When Bi6Sr4O19 (I23, #197) is calculated with the study of doping limits (r2SCAN, against HSE06's band edges), the p-type doping limit above the valence-band top is 1.42 eV.